rhombohedral Fe3Ni5(11-20) surface (R3m), d_slab = 6.2 Å by PET-OMat-S (machine-learned potential) -> surface energy per unit area 2.36 J/m^2
monoclinic MgP4 (P21/c) by HSE06 -> computed largest energy gap near the Fermi level 1.182 eV, computed gap between the highest occupied and lowest unoccupied levels 1.182 eV
Bi2STeI2 (Pm) by PET-OMat-S+D3(BJ) (machine-learned potential) -> V/N 35.4 Å^3/atom
CdInSbSe, film with its surfaces parallel to the (11-20) planes, thickness ≈ 9 Å, indices referred to the ordered cell, Bi substituted for the outermost Sb by r2SCAN -> CBM depth below vacuum 3.60 eV
YSI, sheet by HSEsol -> computed largest energy gap near the Fermi level 3.721 eV, computed gap between the highest occupied and lowest unoccupied levels 3.721 eV
Nb3CN2 (Cmc21), neutral N-on-C antisite, 24-atom cell, from the pure elements by optB88-vdW (remark: doubtful: it includes the strain energy of another functional's geometry) -> formation enthalpy -1.51 eV
tetragonal ZrPdAg(110) surface (I4mm), d_slab = 12.3 Å by PBEsol -> WF 4.33 eV
rhombohedral MgHg3S3Se (R3m) by r2SCAN+rVV10 (remark: doubtful: it includes the strain energy of another functional's geometry) -> ΔHf -0.59 eV per atom